Calculated properties

We ran SCAN on LuAl3O6 (R3, #146) and found that its me* is 0.42 m_0.